Calculated properties

At the r²SCAN level, monoclinic Ca2O2F2 (#12) shows a bulk modulus of 94 GPa. According to r²SCAN, FeIr5 (Cmmm) has a resistivity times mean free path along worst axis of 13.0 ×10⁻¹⁶ Ω m². When HgCa2 (Pnma) is measured, the formation enthalpy is -120 kJ/mol, or -0.415 eV/atom (298 K, Knudsen effusion mass spectrometry). At the r²SCAN level, orthorhombic HgCa2 (#62) shows a formation energy of -0.45 eV/atom. According to r²SCAN, rhombohedral AlYS3 (#148) has a bulk over shear modulus of 2.42, a longitudinal sound speed of 6.38 km/s, a transverse sound speed of 3.29 km/s, a mean sound speed of 3.69 km/s, a Debye temperature of 397 K and a minimum lattice thermal conductivity of 0.94 W/(m K).